{"compound": "clean Cu(111) compared with amorphous HfO₂ with an OH density of 6.7 nm⁻²", "system": "initial uptake of methoxo(methyl)bis(methylcyclopentadienyl)hafnium after the inhibitor bis(dimethylamino)dimethylsilane (100 Pa; a layer with a one-molecule gap in each cell wherever it stays), precursor gas at 10 Pa", "method": "transition-state theory on r²SCAN+rVV10 (no better than guessing on published processes)", "remark": "this method missed its lab check on sticking probabilities; first steps on ideal surfaces, not a film's selectivity; one patch of a glass that a learned potential made; the limits are for a further step that takes 1 s or no time; this approach missed its lab check on selectivity; uptake on Cu(111) may be too high; uptake on HfO2 is rough", "lower bound on the uptake rate on Cu(111) relative to that on HfO₂ at 150 °C, as log10": -5.3, "lower bound on the uptake rate on Cu(111) relative to that on HfO₂ at 250 °C, as log10": 0.5, "lower bound on the uptake rate on Cu(111) relative to that on HfO₂ at 350 °C, as log10": 0.8, "upper limit of the common logarithm of the uptake rate on Cu(111) divided by that on HfO₂, 150 °C": 5.8, "upper limit of the common logarithm of the uptake rate on Cu(111) divided by that on HfO₂, 250 °C": 5.6, "upper limit of the common logarithm of the uptake rate on Cu(111) divided by that on HfO₂, 350 °C": 5.0}